Simulation summary

[DD-PBE0] interstitial H in non-crystalline In-Zn oxide of metal ratio In:Zn = 2:1, realization no. 8 of the 168-atom cell (remark: a learned potential made the glass; the activation energy is too high, to judge by measurements; corrected for the glass's own relaxation): activation energy for long-range migration out of the deepest trap site, charge +1 = 1.34 eV
[HSE06 hybrid DFT] missing oxygen atom in amorphous Ga-Zn oxide with an Ga-to-Zn atomic ratio of 1:5, realization no. 2 of the 150-atom cell (remark: a learned potential made the glass; not checked against measurements): activation energy for long-range migration out of the deepest trap site, charge +2 = 1.71 eV
[HSE06 hybrid DFT] interstitial H in non-crystalline Ga-Zn oxide of metal ratio Ga:Zn = 2:1, realization no. 4 of the 168-atom cell (remark: a learned potential made the glass; the activation energy is too high, to judge by measurements): activation energy for long-range migration out of the deepest trap site, charge +1 = 1.44 eV
[DD-PBE0] interstitial H in non-crystalline In-Ga oxide of metal ratio In:Ga = 1:1, realization no. 6 of the 180-atom cell (remark: a learned potential made the glass; the activation energy is too high, to judge by measurements): activation energy for long-range migration out of the deepest trap site, charge +1 = 1.51 eV
[HISS] H interstitial in 1:3:2 (In:Ga:Zn) amorphous In-Ga-Zn oxide, realization no. 7 of the 168-atom cell (remark: a learned potential made the glass; the activation energy is too high, to judge by measurements): activation energy for long-range migration out of the deepest trap site, charge +1 = 1.29 eV
[HISS] interstitial H in amorphous In2O3, 180-atom sample no. 7 (remark: a learned potential made the glass; the activation energy is too high, to judge by measurements): activation energy for long-range migration out of the deepest trap site, charge +1 = 1.25 eV
[DD-PBE0] oxygen vacancy (V_O) in amorphous indium gallium zinc oxide with In:Ga:Zn = 5:1:6, realization no. 5 of the 162-atom cell (remark: a learned potential made the glass; not checked against measurements): activation energy for long-range migration out of the deepest trap site, charge +2 = 1.15 eV
[HSE06 hybrid DFT] missing oxygen atom in amorphous In-Zn oxide with an In-to-Zn atomic ratio of 1:2, realization no. 2 of the 156-atom cell (remark: a learned potential made the glass; not checked against measurements; corrected for the glass's own relaxation): activation energy for long-range migration out of the deepest trap site, charge +2 = 1.14 eV
[HSE06 (relaxed in HSE06)] oxygen vacancy (V_O) in amorphous indium gallium zinc oxide with In:Ga:Zn = 2:1:1, realization no. 2 of the 171-atom cell (remark: a learned potential made the glass; not checked against measurements; corrected for the glass's own relaxation): activation energy for long-range migration out of the deepest trap site, charge +2 = 1.05 eV
[HSE06 (relaxed in HSE06)] missing oxygen atom in amorphous In-Ga oxide with an In-to-Ga atomic ratio of 2:1, realization no. 8 of the 180-atom cell (remark: a learned potential made the glass; not checked against measurements; the highest saddle's energy is only estimated): activation energy for long-range migration out of the deepest trap site, charge +2 = 1.30 eV
[r2SCAN meta-GGA] O vacancy in a-InGaZnO₄ (quench rate 3 K/ps), realization no. 3 of the 168-atom cell (remark: a learned potential made the glass; not checked against measurements): activation energy for long-range migration out of the deepest trap site, charge +2 = 1.25 eV
[DD-PBE0] H interstitial in amorphous Ga₂O₃, realization no. 3 of the 180-atom cell (remark: a learned potential made the glass; the activation energy is too high, to judge by measurements): activation energy for long-range migration out of the deepest trap site, charge +1 = 1.39 eV
[HISS] missing oxygen atom in amorphous In-Ga oxide with an In-to-Ga atomic ratio of 1:5, realization no. 7 of the 180-atom cell (remark: a learned potential made the glass; not checked against measurements): activation energy for long-range migration out of the deepest trap site, charge +2 = 1.27 eV
[r2SCAN meta-GGA] oxygen vacancy (V_O) in amorphous indium gallium zinc oxide with In:Ga:Zn = 2:3:1, realization no. 1 of the 174-atom cell (remark: a learned potential made the glass; not checked against measurements): activation energy for long-range migration out of the deepest trap site, charge +2 = 1.75 eV
[HSE06 (relaxed in HSE06)] missing oxygen atom in amorphous In-Ga oxide with an In-to-Ga atomic ratio of 3:1, realization no. 2 of the 180-atom cell (remark: a learned potential made the glass; not checked against measurements): activation energy for long-range migration out of the deepest trap site, charge +2 = 1.76 eV
[HISS] H interstitial in 1:4:1 (In:Ga:Zn) amorphous In-Ga-Zn oxide, realization no. 4 of the 174-atom cell (remark: a learned potential made the glass; the activation energy is too high, to judge by measurements): activation energy for long-range migration out of the deepest trap site, charge +1 = 1.68 eV
[r2SCAN meta-GGA] interstitial H in non-crystalline Ga-Zn oxide of metal ratio Ga:Zn = 5:1, realization no. 8 of the 174-atom cell (remark: a learned potential made the glass; the activation energy is too high, to judge by measurements): activation energy for long-range migration out of the deepest trap site, charge +1 = 1.29 eV
[HSE06 hybrid DFT] H interstitial in 10:1:1 (In:Ga:Zn) amorphous In-Ga-Zn oxide, realization no. 5 of the 177-atom cell (remark: a learned potential made the glass; the activation energy is too high, to judge by measurements): activation energy for long-range migration out of the deepest trap site, charge +1 = 1.50 eV